{"formula": "RuW2NbO8", "sg": "Cmmm", "case": "at 9 GPa", "xc": "DFT (PBEsol)", "remark": "doubtful", "mean density of states in a window of roughly ±0.4 eV centred on EF [states/eV per atom]": 0.301}
{"formula": "trigonal Nb3ReS4Se4", "sg": "P3m1, No. 156", "xc": "GFN1-xTB (tight binding)", "mean density of states in a window of roughly ±0.4 eV centred on EF [states/eV per atom]": 0.951}
{"formula": "trigonal Al3B3N4As2", "sg": "P3m1, No. 156", "xc": "PBE+D3(BJ)", "mean density of states in a window of roughly ±0.4 eV centred on EF [states/eV per atom]": 0.127}
{"formula": "rhombohedral Fe4NiMgO8", "sg": "R3m, No. 160", "case": "-2.4% isotropic strain within the (0001) plane", "xc": "BLYP", "remark": "not the ground state", "mean density of states in a window of roughly ±0.4 eV centred on EF [states/eV per atom]": 0.980, "degree of spin polarisation around EF [%]": -3.96, "maximum local spin moment [μ_B]": 3.696}
{"formula": "cubic Co3S4", "sg": "Fd-3m, No. 227", "case": "-1.5% isotropic strain within the (110) plane", "xc": "r2SCAN meta-GGA", "mean density of states in a window of roughly ±0.4 eV centred on EF [states/eV per atom]": 0.634}
{"formula": "tetragonal Cu7Co2Fe3", "sg": "P-4m2, No. 115", "case": "under 16 GPa", "xc": "DFT (PBEsol)", "mean density of states in a window of roughly ±0.4 eV centred on EF [states/eV per atom]": 0.857, "degree of spin polarisation around EF [%]": -59.95, "maximum local spin moment [μ_B]": 2.491}
{"formula": "orthorhombic PbSi2Ge3", "sg": "C222, No. 21", "case": "+3% isotropic strain within the (010) plane", "xc": "DFT (PBEsol)", "mean density of states in a window of roughly ±0.4 eV centred on EF [states/eV per atom]": 0.118}
{"formula": "orthorhombic Ru6YLaSi4", "sg": "Pmmm, No. 47", "case": "-2% isotropic strain within the (010) plane", "xc": "DFT (PBEsol)", "mean density of states in a window of roughly ±0.4 eV centred on EF [states/eV per atom]": 0.710, "strain-induced change in total energy [meV/atom]": 13.96, "half-trace of the in-plane stress tensor (compression negative) [GPa]": -7.158}
{"formula": "orthorhombic Nb2CN", "sg": "Pmmm, No. 47", "case": "under uniaxial strain of +2.25% in the [010] direction", "xc": "DFT (PBE)", "mean density of states in a window of roughly ±0.4 eV centred on EF [states/eV per atom]": 0.432, "strain-induced change in total energy [meV/atom]": 6.718, "uniaxial tensile stress (negative in compression) [GPa]": 8.700}
{"formula": "TiV2NbSi8", "sg": "Pmm2", "case": "+1% biaxial strain in the (001) plane", "xc": "DFT (PBE)", "mean density of states in a window of roughly ±0.4 eV centred on EF [states/eV per atom]": 0.557, "strain-induced change in total energy [meV/atom]": 2.616, "half-trace of the in-plane stress tensor (compression negative) [GPa]": 2.922}
{"formula": "orthorhombic ordered W5Ge0.5Si2.5", "sg": "Fmm2, No. 42", "case": "under uniaxial strain of +3.6% in the [010] direction", "xc": "r²SCAN+rVV10", "mean density of states in a window of roughly ±0.4 eV centred on EF [states/eV per atom]": 0.526}
{"formula": "C14 Fe2Hf", "sg": "P6_3/mmc, No. 194", "case": "under 15 GPa", "xc": "DFT (PBEsol)", "mean density of states in a window of roughly ±0.4 eV centred on EF [states/eV per atom]": 1.072, "degree of spin polarisation around EF [%]": -8.48, "maximum local spin moment [μ_B]": 1.402}
{"formula": "orthorhombic Mo2C", "sg": "Pbcn, No. 60", "case": "under uniaxial strain of +1.5% in the [100] direction", "xc": "DFT (PBE)", "mean density of states in a window of roughly ±0.4 eV centred on EF [states/eV per atom]": 0.607, "strain-induced change in total energy [meV/atom]": 2.445, "uniaxial tensile stress (negative in compression) [GPa]": 4.379}
{"formula": "NbW3Se4Te4", "sg": "Pm", "case": "+3% shear strain between [010] and [100]", "xc": "r²SCAN+rVV10", "remark": "doubtful", "mean density of states in a window of roughly ±0.4 eV centred on EF [states/eV per atom]": 0.297}
{"formula": "trigonal Mo2WNbSe8", "sg": "P3m1, No. 156", "case": "under 8 GPa", "xc": "PBE+D3(BJ)", "mean density of states in a window of roughly ±0.4 eV centred on EF [states/eV per atom]": 0.214}
{"formula": "Nb4C3Si MAX phase", "case": "under uniaxial strain of -2% in the [0001] direction", "xc": "DFT (PBEsol)", "remark": "doubtful", "mean density of states in a window of roughly ±0.4 eV centred on EF [states/eV per atom]": 0.379, "strain-induced change in total energy [meV/atom]": 3.365}
{"formula": "monoclinic Ni2CoRuSi8", "sg": "P2/m, No. 10", "case": "under 2.5 GPa", "xc": "WC", "mean density of states in a window of roughly ±0.4 eV centred on EF [states/eV per atom]": 0.276}
{"formula": "NbW2MoSe8", "sg": "Pmm2", "xc": "DFT-LDA", "remark": "doubtful", "mean density of states in a window of roughly ±0.4 eV centred on EF [states/eV per atom]": 0.262}
{"formula": "cubic Al12Nb", "sg": "Im-3, No. 204", "xc": "WC", "mean density of states in a window of roughly ±0.4 eV centred on EF [states/eV per atom]": 0.466}
{"formula": "monoclinic Ni2CoGeSi2", "sg": "Pm, No. 6", "case": "+3% isotropic strain within the (001) plane", "xc": "LAK", "mean density of states in a window of roughly ±0.4 eV centred on EF [states/eV per atom]": 0.289, "strain-induced change in total energy [meV/atom]": 13.80, "half-trace of the in-plane stress tensor (compression negative) [GPa]": 5.967}
{"formula": "monoclinic Ir3Mn3La2Ge4", "sg": "P2/m, No. 10", "case": "-0.75% isotropic strain within the (001) plane", "xc": "DFT (PBE)", "mean density of states in a window of roughly ±0.4 eV centred on EF [states/eV per atom]": 0.576, "degree of spin polarisation around EF [%]": -39.19, "maximum local spin moment [μ_B]": 2.962}
{"formula": "Ti2TaNi6Pt3", "sg": "Pmm2", "xc": "DFT-LDA", "mean density of states in a window of roughly ±0.4 eV centred on EF [states/eV per atom]": 0.574}
{"formula": "trigonal ordered Li9Si1.5Ge2.5", "sg": "P3m1, No. 156", "xc": "r2SCAN meta-GGA", "mean density of states in a window of roughly ±0.4 eV centred on EF [states/eV per atom]": 0.195}
{"formula": "WReO6", "sg": "P4/mmm", "case": "started as Pmm2", "xc": "r2SCAN meta-GGA", "mean density of states in a window of roughly ±0.4 eV centred on EF [states/eV per atom]": 0.165, "structural energy difference relative to the P4/mmm form [meV/atom]": 0.00}